Simulation summary

We ran r2SCAN meta-GGA on a Si dangling bond (backed by two Si and one O) with P in place of the Si near the interface of SiO2 on Si(001) (z = 1.3 Å into Si, with z = 0 at interface 1) (remark: one site in one model; not checked against measurements) and found that its passivation reaction energy (negative if exothermic) exchanging atoms with black P and Si (Fermi level at mid-gap of Si) is -0.38 eV.
When a Si dangling bond (backed by two N and one O) with P in place of the Si near the interface of Si4O5N2 on Si(001) (depth in a-Si4O5N2 = 1.9 Å, relative to interface 1) is calculated with r2SCAN meta-GGA (remark: one site in one model; not checked against measurements), the passivation reaction energy (negative if exothermic) exchanging atoms with black P and Si (Fermi level at mid-gap of Si) is 1.08 eV.